Computed values

| Crystal | Method | Ta-Si distance (new bond in the first product) [Å] | Ta-Si Mayer bond order (new bond in the first product) | Hirshfeld charge on the Ta in the first product [e] | H-F distance (new bond in the second product) [Å] | H-F Mayer bond order (new bond in the second product) |
|---|---|---|---|---|---|---|
| gas-phase formation of Ta(SiH3)F4 and HF from TaF5 and SiH4 by silylation | ωB97X-D3(BJ) | 2.62 | 0.99 | 0.83 | 0.93 | 0.97 |